Computed values

r²SCAN+rVV10 gives orthorhombic BaCa2MgTe4 [Cmcm, #63] a single-crystal elastic constant C44 of 4.0 GPa, a single-crystal elastic constant C55 of 21.0 GPa and a single-crystal elastic constant C66 of 28.7 GPa.
r2SCAN meta-GGA gives Ca2IrSi2 [C2/m] an unscreened Drude ħω_p of 2.92 eV, a minimum unscreened ħω_p over polarizations of 1.95 eV, a lowest volume plasmon energy Ep of 15.70 eV, an αs (opaque sample) of 55 %, a daylight transmission at 10 nm thickness of 31 % and an energy width ΔE of the hyperbolic window of 0.00 eV.
r2SCAN meta-GGA gives rhombohedral Ni2Zn3 [R-3m, #166] a mean Bader basin volume V_Bader of Ni of 12.4 Å³ and a mean Bader basin volume V_Bader of Zn of 11.8 Å³.
r2SCAN meta-GGA predicts that WMnRuGa [F-43m] has an ε″ (interband, 3 eV) of 47 and an ε″ (interband, 5 eV) of 12.
r2SCAN meta-GGA predicts that LiMnP [P4/nmm] has a cell volume per atom of 15.8 Å³/atom.
r2SCAN meta-GGA predicts that hexagonal PtGa [P63/mmc, #194] has a total DOS at the Fermi energy calculated with SOC of 0.24 per eV per atom.
r2SCAN meta-GGA gives rhombohedral Na4PrEr3S8 [R-3m, #166] an energy offset between the first and second valence bands of 0.00 eV.
r2SCAN meta-GGA gives tetragonal LaPtCuSi2 [I-4m2, #119] a 450 nm reflectance of 44 %, a 550 nm reflectance of 44 %, a 633 nm reflectance of 43 % and a 650 nm reflectance of 45 %.
r2SCAN meta-GGA gives hexagonal Sc3IrIn3Ge2 [P-62m, #189] a shear modulus of elasticity of 56.6 GPa, a Young modulus of 143 GPa, a Poisson's coefficient ν of 0.26, a theoretical density of 7.55 g/cm^3, a K of 98.8 GPa and a universal anisotropy of 0.09.
r2SCAN meta-GGA predicts that cubic ScNiPtZn [F-43m, #216] has an unscreened Drude ħω_p of 5.98 eV, a lowest volume plasmon energy Ep of 5.90 eV, a LSPR quality factor −ε′/ε″ (λ = 633 nm) of 0.36, an αs (opaque sample) of 37 %, a daylight transmission at 10 nm thickness of 36 % and an absorptive part ε2 of the interband dielectric function averaged from 800 to 2500 nm of 27.
r2SCAN meta-GGA gives cubic LiScNiPb [F-43m, #216] a formation energy relative to the convex hull of 20 meV per atom, a crystal binding energy relative to isolated atoms of 3.72 eV per atom, a theoretical density of 8.12 g/cm^3 and a SOC-corrected formation energy of -0.447 eV per atom.
r2SCAN meta-GGA gives tetragonal Ba3Cu2HgO6 [P4/mmm, #123] a dNN(Cu–O) of 1.96 Å, a dNN(Hg–O) of 1.98 Å and a dNN(Ba–O) of 2.70 Å.
r2SCAN meta-GGA predicts that MgIr [Cmmm] has a mean Bader basin volume V_Bader of Mg of 5.0 Å³ and a mean Bader basin volume V_Bader of Ir of 25.2 Å³.
r2SCAN meta-GGA gives rhombohedral Ag3Ga2Al6 [R-3m, #166] a PDOS(EF) of silver 4d orbitals per eV per atom of Ag of 0.065, a PDOS(EF) of gallium 4s orbitals per eV per atom of Ga of 0.12, a PDOS(EF) of gallium 4p orbitals per eV per atom of Ga of 0.25 and a PDOS(EF) of aluminum 3p orbitals per eV per atom of Al of 0.27.
r²SCAN+rVV10 gives monoclinic GaPaCl5 [C2/c, #15] a formation energy relative to the convex hull of 126 meV per atom, a crystal binding energy relative to isolated atoms of 4.13 eV per atom, a theoretical density of 3.60 g/cm^3 and a SOC-corrected formation energy of -1.781 eV per atom.
r²SCAN+U predicts that alpha-cobalt metavanadate [C2/m, #12] has an electron effective mass along b of 2.4 m_0, an electron m* at 5° relative to the a axis of 12 m_0 and an electron m* at 5° relative to the a–b plane normal of 35 m_0.
r²SCAN+rVV10 gives rhombohedral NpI2F [R3m, #160] a magnetic moment of 0.00 μB per atom.
r²SCAN+U shifted to the HSE06 gap gives CeSc(BO3)2 [R-3] an energy at which direct absorption first reaches 1 per micrometre of 6.27 eV, a calculated onset–gap separation (E_onset − E_gap) of 1.58 eV, an energy at which direct absorption first reaches 10 per micrometre of 7.45 eV, a coefficient of direct absorption for 589 nm light of 0.00 per μm and a η_max of an ideal 0.5 μm thick solar cell (direct transitions only) of 0.0 %.
r2SCAN meta-GGA gives monoclinic RhIr2Pt2 [C2/m, #12] a Rh 4d orbital occupancy per atom of 8.2, a barycentre of the filled part of the Rh 4d band referenced to the Fermi energy of -3.08 eV, an Ir 5d orbital occupancy per atom of 7.8, a barycentre of the filled part of the Ir 5d band referenced to the Fermi energy of -3.61 eV, a Pt 5d orbital occupancy per atom of 8.8 and a barycentre of the filled part of the Pt 5d band referenced to the Fermi energy of -4.09 eV.
r2SCAN meta-GGA predicts that trigonal CaCu2S2 [P-3m1, #164] has a me* (DOS) of 0.23 m_0, an effective conduction band density of states (300 K) of 2.7e+18 per cm³, an energy offset of the second conduction band from the first of 0.86 eV, a hole effective mass of 0.83 m_0, a density-of-states mass md* for holes of 1.5 m_0 and an effective density of states for holes at T = 300 K of 4.5e+19 per cm³.
r2SCAN meta-GGA gives tetragonal FeAgGa [P4/nmm, #129] (remark: metallic, and in good metals electrons carry most of the heat) a B/G ratio of 2.56, a longitudinal sound velocity of 4.49 km/s, a transverse wave speed cT of 2.28 km/s, an average sound velocity of 2.55 km/s, a Debye temp. of 311 K and a minimal lattice thermal conductivity (k_min) of 0.85 W/m·K.
r²SCAN+rVV10 gives tetragonal BaSnP2 [I-42d, #122] a dNN(Sn–P) of 2.50 Å and a dNN(Ba–P) of 3.22 Å.
r2SCAN meta-GGA gives monoclinic NiCu2Sn4 [C2/m, #12] a product of resistivity and electron mean free path along the least favourable axis of 14.1 ×10⁻¹⁶ Ω m².
r2SCAN meta-GGA predicts that LaHfZn17 [R3m] has a Zn 3d orbital occupancy per atom of 10 and a barycentre of the filled part of the Zn 3d band referenced to the Fermi energy of -7.88 eV.
HSE06 hybrid DFT gives triclinic NaLi2IrCl8 [P-1, #2] a size of the largest magnetic moment inside any iridium atomic sphere of 0.95 μ_B and a size of the largest magnetic moment inside any chlorine atomic sphere of 0.14 μ_B.
r2SCAN meta-GGA predicts that orthorhombic K2HgCl2F2 [Pbam, #55] has an energy offset between the first and second valence bands of 0.00 eV.
r2SCAN meta-GGA predicts that monoclinic Mn5C2 [C2/c, #15] has a product of resistivity and electron mean free path along the least favourable axis of 36.4 ×10⁻¹⁶ Ω m² and a spin polarization P of the electric current of -14 %.
r2SCAN meta-GGA gives NpNi4Hg [F-43m] a magnetic moment of 0.00 μB per atom.
r2SCAN meta-GGA gives trigonal LaFeN2 [P3121, #152] a single-crystal elastic constant C11 of 219 GPa, a single-crystal elastic constant C12 of 101 GPa, a single-crystal elastic constant C13 of 87.8 GPa, a single-crystal elastic constant C33 of 231 GPa, a single-crystal elastic constant C44 of 66.5 GPa and a single-crystal elastic constant C14 of -0.5 GPa.
HSE06 hybrid DFT gives TlBa4Bi3O12 [C2/m] a calculated band gap including spin-orbit coupling of 0.00 eV.
r2SCAN meta-GGA gives hexagonal Sc6FeGa2 [P-62m, #189] a density of states at the Fermi level of 0.58 per eV per atom.
r²SCAN+rVV10 predicts that tetragonal Cu3AsTe4 [I-42m, #121] has a shear modulus of elasticity of 22.1 GPa, a Young modulus of 59.1 GPa, a Poisson's coefficient ν of 0.34, a theoretical density of 6.18 g/cm^3, a K of 60.0 GPa and a universal anisotropy of 0.58.